Calculated properties

| Crystal | Symmetry | Functional | Bulk modulus B0 [GPa] |
|---|---|---|---|
| AuBaAs | P6₃/mmc, no. 194 | GGA-PBEsol | 60 |